Calculated properties

## 4H-SiC [P63mc], B on C's site next to Mg on Si's site, 4H polytype, charge 0, spin 1/2, on the hexagonal site of Si and the quasi-cubic site of C, about C1 symmetry, nucleus: C with 4 Si at 1.88 to 1.89 Å, 2.9 Å from the atom with the most spin
HSE06 results
remark: this charge is never the stable one
isotropic ¹³C hyperfine coupling a: 11.9 MHz
axial ¹³C hyperfine coupling b (A∥ = a + 2b): 6.50 MHz
net spin on the atom (in its Voronoi cell): 0.058 electrons
net s spin on the atom (in its PAW sphere): 0.003 electrons
net p spin on the atom (in its PAW sphere): 0.035 electrons

## cubic diamond (carbon), defect pair of magnesium on a lattice site and germanium on a lattice site, charge -1, spin 1/2, about Cs symmetry, nucleus: C with 4 C at 1.55 to 1.58 Å, 2.56 Å from the atom with the most spin, mean of 2 alike
PBEsol on HSE06 geometries results
isotropic ¹³C hyperfine coupling a: 19.9 MHz
axial ¹³C hyperfine coupling b (A∥ = a + 2b): 1.27 MHz
net spin on the atom (in its Voronoi cell): 0.012 electrons